How well do first-principles methods describe Li2HgGeSe4 (Pmn21)?

Density. In the lab it is 5.119 g/cm³ (orthorhombic, calculated from X-ray cell). Calculations give 5.14 g/cm³ with r2SCAN+rVV10 and 5.04 g/cm³ with r2SCAN.

Band gap. In the lab it is 2.27 eV (orthorhombic). Calculations give 1.51 eV with r2SCAN, 2.02 eV with HSE06 and 1.51 eV with r2SCAN+rVV10.